According to HSE12s, InCu2Se2S (Cc, no. 9) has a calculated energy band gap of 0.00 eV.